DFT results

1. ZrTl (P4/mmm, no. 123): r2SCAN calculated bandgap 0.00 eV
2. magnesium zirconium molybdate (Pna21, no. 33): r2SCAN abs(CQ) for Zr 6.32 MHz, highest Zr NQR frequency 1.83 MHz
3. YPt7Bi2P2 (I4/mmm): r2SCAN zz component of the P electric-field-gradient tensor in its principal axis system -3.21 ×10²¹ V/m², EFG asymmetry (P) 0.00
4. BaSr2Zn2Ga2 (R-3m): r²SCAN+rVV10 worst-axis ρ0λ 46.4 ×10⁻¹⁶ Ω m², transport spin polarization Pt 7 %
5. Sc3Co2Ni (P4/mmm): r2SCAN average Bader volume of Sc 10.8 Å3, average Bader volume of Co 20.3 Å3, average Bader volume of Ni 20.3 Å3
6. Tl3SrZn2F9 (P-3m1): r2SCAN formation energy per atom -2.63 eV atom⁻¹
7. SrNiCuSi (P-3m1): r2SCAN bandwidth of hyperbolic dispersion 0.74 eV, average interband dielectric loss factor ε″ over the 800–2500 nm band 18
8. KNiNpSe3 (P21/m, no. 11): r²SCAN+rVV10 dNN(Ni–Se) 2.38 angstrom, dNN(Np–Se) 2.85 angstrom, dNN(K–Se) 3.29 angstrom
9. Ca4AsI5 (C2/m, no. 12): r²SCAN+rVV10 electron effective mass 0.58 mₑ
10. PuBr3·6H2O (P2/c, no. 13): r²SCAN+rVV10 energy separation between the spin-up and spin-down valence band maxima 2.29 eV, conduction band edge splitting ΔEc between spin channels 1.64 eV
11. tavorite LiMg(SO4)F: r2SCAN elastic shear modulus 33.8 GPa, modulus of elasticity 86.1 GPa, ν 0.28, calculated density 2.78 g/cc, bulk modulus under hydrostatic loading 60.2 GPa, universal anisotropy index A^U 1.4
12. Sc4Cu2AuGa (R-3m, no. 166): r2SCAN atomic volume 18.1 Å^3/atom